Calculated properties

crystal & space group & functional & energy of formation [eV per atom] \\
\hline
Mg5Zn & Amm2 & r2SCAN+SOC & 0.01 \\